Simulation summary

zirconium iridium germanide (Zr₆IrGe₂) in P6̄2m by r²SCAN → absorption cross section per unit volume of a small sphere in water from 400 to 700 nm 15 μm²/μm³, absorption cross section per unit volume of a small sphere in water from 700 to 1350 nm 4.9 μm²/μm³
intermetallic Ta₆W₅Cr in Immm by r²SCAN → Drude plasma energy ħΩ_p 4.71 eV, √⟨v_F²⟩ 5.00 ×10⁵ m/s, interconnect figure of merit ρλ 12.0 ×10⁻¹⁶ Ω m², minimum plasma energy ħω_p 4.37 eV, Drude plasma energy (maximum over directions) 5.03 eV, resistivity scaling figure of merit ρλ for the best axis 10.8 ×10⁻¹⁶ Ω m²
intermetallic Ba₂Ag₅Al₅ in Amm2 by r²SCAN (remark: metallic, and in good metals electrons carry most of the heat) → ratio of bulk to shear moduli (K/G) 1.80, longitudinal sound velocity 4.26 km s⁻¹, shear sound velocity 2.41 km s⁻¹, average sound velocity 2.68 km s⁻¹, T_Debye 284 K, minimum lattice thermal conductivity κ_min 0.64 W m-1 K-1
samarium ruthenium germanide (Sm₂RuGe₂) in C2/m by r²SCAN → mean ε2 over 800–2500 nm (interband only, no Drude term) 26